Within harmonic transition-state theory on r2SCAN+rVV10//rev-vdW-DF2, the reaction Ru(cymene)(chd)* → Ru(cyclo[C(C(CH3)2)CHCHC(CH3)CHCH])(chd)* + H* on Ru(0001) precovered with 5.0 O per nm² (1.59 nm² cell, chd: 1,3-cyclohexadiene, cymene: p-cymene) (remark: the same calculation in rev-vdW-DF2 missed its lab check on clean surfaces' barriers; may be too fast, as any rise to the separated fragments isn't counted) is found to have a log10 of the forward rate constant in s⁻¹ (200 °C) of 10.1, a log10 of the forward rate constant in s⁻¹ (300 °C) of 10.5 and a log10 of the forward rate constant in s⁻¹ (400 °C) of 10.9.
Within harmonic transition-state theory on r2SCAN+rVV10//rev-vdW-DF2, MoO<sub>2</sub>F<sub>2</sub>* + Zn* → MoO<sub>2</sub>F* + ZnF* on Mo(110) (14.3 Zn/nm² precoverage) (periodic surface cell of 1.12 square nanometres) (remark: the same calculation in rev-vdW-DF2 missed its lab check on clean surfaces' barriers; the barrier may be too low, as DFT didn't follow the whole path; only an estimate, as no saddle converged; may be too fast, as any rise to the separated fragments isn't counted) is found to have a log10 of the forward rate constant in s⁻¹ (200 °C, per site at unit coverages) of 10.9, a log10 of the forward rate constant in s⁻¹ (300 °C, per site at unit coverages) of 11.2 and a log10 of the forward rate constant in s⁻¹ (400 °C, per site at unit coverages) of 11.3.
Within harmonic transition-state theory on optB88-vdW//rev-vdW-DF2, the reaction Al(Me-amd)I2* → AlI2* + Me-amd* on Al/Cu-terminated θ-CuAl2(101) (Me-amd: N,N'-dimethylacetamidinate) (remark: the same calculation in rev-vdW-DF2 missed its lab check on barriers) is found to have a log10 of the forward rate constant in s⁻¹ (200 °C) of 8.8, a log10 of the forward rate constant in s⁻¹ (300 °C) of 9.6, a log10 of the forward rate constant in s⁻¹ (400 °C) of 10.2 and a log10 of the reaction probability per collision from the gas (300 °C) of 0.0.
Within harmonic transition-state theory on optB88-vdW//rev-vdW-DF2, the reaction SiFI2* → SiI2* + F* on Si/Ti-terminated Ti5Si3(0001) (remark: the same calculation in rev-vdW-DF2 missed its lab check on barriers; the program warned about an electronic state; the saddle has no imaginary mode on a rigid slab; the barrier may be too low, as DFT didn't follow the whole path) is found to have a log10 of the forward rate constant in s⁻¹ (200 °C) of 6.0, a log10 of the forward rate constant in s⁻¹ (300 °C) of 7.2, a log10 of the forward rate constant in s⁻¹ (400 °C) of 8.0 and a log10 of the backward rate constant in s⁻¹ (300 °C, per site at unit coverages) of -3.7.
the reaction CH<sub>3</sub>OH* → CH<sub>3</sub>* + OH* on Ir(211) precovered with 1.6 (Cp) per nm² (periodic surface cell of 1.82 square nanometres) was studied in harmonic transition-state theory on rev-vdW-DF2 (remark: this method missed its lab check on clean surfaces' barriers), where its log10 of the forward rate constant in s⁻¹ (200 °C) equals -2.0, its log10 of the forward rate constant in s⁻¹ (300 °C) equals 0.6, its log10 of the forward rate constant in s⁻¹ (400 °C) equals 2.4, its log10 of the backward rate constant in s⁻¹ (300 °C, per site at unit coverages) equals -9.7 and its log10 of the reaction probability per collision from the gas (300 °C, if the layer doesn't block it) equals -9.4.
Within harmonic transition-state theory on optB88-vdW//rev-vdW-DF2, the reaction Ir(PF3)* → Ir* + PF3* on Si-terminated IrSi(011) (axes b < a < c) precovered with 10.2 P per nm² (periodic surface cell of 1.57 square nanometres) (remark: the same calculation in rev-vdW-DF2 missed its lab check on clean surfaces' barriers) is found to have a log10 of the forward rate constant in s⁻¹ (200 °C) of -2.8, a log10 of the forward rate constant in s⁻¹ (300 °C) of 0.1 and a log10 of the forward rate constant in s⁻¹ (400 °C) of 2.2.
the reaction Ni(iPr-dad)2* → Ni(iPr-dad)* + iPr-dad* on Al/Ni-terminated NiAl(110) precovered with 12.2 Al per nm² (1.64 nm² cell, iPr-dad: 1,4-diisopropyl-1,4-diazabutadiene) was studied in harmonic transition-state theory on optB88-vdW//rev-vdW-DF2 (remark: the same calculation in rev-vdW-DF2 missed its lab check on clean surfaces' barriers; the barrier may be too high, as the path starts above the reactants' lowest state; no saddle was found on the path; may be too fast, as any rise to the separated fragments isn't counted), where its log10 of the forward rate constant in s⁻¹ (200 °C) equals -2.8, its log10 of the forward rate constant in s⁻¹ (300 °C) equals 0.1, its log10 of the forward rate constant in s⁻¹ (400 °C) equals 2.2 and its log10 of the reaction probability per collision from the gas (300 °C) equals -6.6.
Within harmonic transition-state theory on RPBE//rev-vdW-DF2, the elementary step SiH<sub>3</sub>SiH<sub>2</sub>SiH<sub>2</sub>* → SiH<sub>3</sub>SiH<sub>2</sub>* + SiH<sub>2</sub>* on CoSi<sub>2</sub>(110) with mixed Co/Si termination (remark: a bond is so stretched that an adsorbate may be little more than its pieces; the barrier may be far too high, as the path may not begin at the reactant's lowest pose) is found to have a log10 of the forward rate constant in s⁻¹ (200 °C) of 7.2, a log10 of the forward rate constant in s⁻¹ (300 °C) of 8.3, a log10 of the forward rate constant in s⁻¹ (400 °C) of 9.0 and a log10 of the backward rate constant in s⁻¹ (300 °C, per site at unit coverages) of 4.6.